Computed values

tetragonal polymorph of Hf0.5Zr0.5O2 (P42/nmc) with 9.38% of its cation sites taken by Al and 9.38% by V, stress-free, one quasi-random Hf13Zr13Al3V3O64 cell
functional: r2SCAN+rVV10
remark: the tetragonal cell is distorted, and is tetragonal only on average
mass density: 7.466 g/cm³
effective phonon frequency of the polar modes: 280 cm-1

Ta in Im-3m, no. 229, random substitution of tantalum by zinc, 6.0 per 100 lattice sites
functional: GGA-PBEsol
ρ: 16.7 g/cm³
ΔV/V0 vs. the defect-free crystal with equal site count (uncertainty ≥ 0.5 percentage points): -1.1 %

solid Ca2(iPr-guan)4, molecular crystal, space group P-1, 2 formula units per primitive cell, hypothetical packing copied from the Sr analogue
functional: rev-vdW-DF2
ρ: 1.136 g/cm³

Sr-doped, O-deficient tetragonal Hf0.25Zr0.75O2 (P42/nmc) with Sr on 6.25% of cation sites and compensating vacancies on 3.12% of O sites, stress-free, one quasi-random Zr23Hf7Sr2O62 cell
functional: r2SCAN+rVV10
remark: the tetragonal cell is distorted, and is tetragonal only on average; nearer to cubic than to tetragonal
mass density: 6.914 g/cm³
effective phonon frequency of the polar modes: 253 cm-1

Mg/Si co-substituted wurtzite Al0.67Sc0.33N with cation-site fractions of 2.08% Mg and 2.08% Si, stress-free, one quasi-random Al30Sc16SiMgN48 cell
functional: r2SCAN+rVV10
mass density: 3.383 g/cm³
effective polar phonon frequency perpendicular to the c axis: 612 cm-1
effective polar phonon frequency along c: 494 cm-1

Al-Sc compound Al3Sc in Pm-3m, no. 221, random substitution of aluminum by tungsten, 12.0 per 100 lattice sites, or 16% of the Al sites
functional: GGA-PBEsol
ρ: 4.93 g/cm³
ΔV/V0 vs. the defect-free crystal with equal site count (uncertainty ≥ 0.5 percentage points): 0.1 %

Lu-doped, O-deficient tetragonal HfO2 (P42/nmc) with Lu on 6.25% of cation sites and compensating vacancies on 1.56% of O sites, clamped to the polar phase's (111) plane at +2% biaxial strain, in its own lowest orientation, one quasi-random Hf30Lu2O63 cell
functional: r2SCAN+rVV10
remark: the tetragonal cell is distorted, and is tetragonal only on average
mass density: 10.357 g/cm³
effective phonon frequency of the polar modes: 253 cm-1

amorphous-phase W72Si18C10, melt-quenched
functional: GGA-PBEsol
remark: a learned potential made the glass
mass density: 16.1 g/cm³

Cu-Al compound CuAl2 in I4/mcm, no. 140, random substitution of copper by nickel, 24.8 per 100 lattice sites, or 74% of the Cu sites
functional: GGA-PBEsol
ρ: 4.56 g/cm³
ΔV/V0 vs. the defect-free crystal with equal site count (uncertainty ≥ 0.5 percentage points): -4.6 %

solid Hg(C12H28NP2Se2)2 (C12H28NP2Se2 has SMILES CC(C)P(=[Se])(N=P([Se-])(C(C)C)C(C)C)C(C)C), molecular crystal, space group P-1, 2 formula units per primitive cell
functional: rev-vdW-DF2
ρ: 1.873 g/cm³

amorphous-phase W45Si30N25, melt-quenched
functional: GGA-PBEsol
remark: its elements have begun to separate, so it may depend on the cell's size; a learned potential made the glass
mass density: 11.9 g/cm³

polar orthorhombic (Pca21) Hf0.5Zr0.5O2 with Sr on 6.25% of the cation sites and W on 6.25% of the cation sites, stress-free, one quasi-random Hf14Zr14Sr2W2O64 cell
functional: r2SCAN+rVV10
mass density: 8.151 g/cm³
effective phonon frequency of the polar modes: 287 cm-1

TiSi2 (titanium silicide) in Fddd, no. 70, random substitution of titanium by niobium, 6.2 per 100 lattice sites, or 19% of the Ti sites
functional: GGA-PBEsol
ρ: 4.47 g/cm³
ΔV/V0 vs. the defect-free crystal with equal site count (uncertainty ≥ 0.5 percentage points): 1.0 %

Al-La compound Al2La in Fd-3m, no. 227, random substitution of lanthanum by aluminum, 5.9 per 100 lattice sites, or 18% of the La sites
functional: GGA-PBEsol
ρ: 4.51 g/cm³
ΔV/V0 vs. the defect-free crystal with equal site count (uncertainty ≥ 0.5 percentage points): -2.5 %

barium-doped HfO2 in the polar Pca2_1 phase, Ba on 6.25% of cation sites with compensating V_O on 3.12% of O sites, (111) film at -2% biaxial strain, one quasi-random Hf30Ba2O62 cell
functional: r2SCAN+rVV10
mass density: 10.426 g/cm³
effective phonon frequency of the polar modes: 308 cm-1

HfN (hafnium nitride) in Fm-3m, no. 225, random substitution of hafnium by ruthenium, 2.9 per 100 lattice sites, or 6% of the Hf sites
functional: GGA-PBEsol
remark: many defects may have changed form on relaxing
ρ: 13.8 g/cm³
ΔV/V0 vs. the defect-free crystal with equal site count (uncertainty ≥ 0.5 percentage points): 0.2 %